Computed values

AlIr<sub>3</sub>La<sub>2</sub> (R-3m, No. 166) / r²SCAN / C<sub>abs</sub>/V of a small sphere in water (400–700 nm) 12 μm²/μm³ / C<sub>abs</sub>/V of a small sphere in water (700–1350 nm) 4.6 μm²/μm³
Zn<sub>5</sub>RuZr<sub>6</sub> (Cmmm, No. 65) / r²SCAN / C<sub>abs</sub>/V of a small sphere in water (400–700 nm) 14 μm²/μm³ / C<sub>abs</sub>/V of a small sphere in water (700–1350 nm) 4.2 μm²/μm³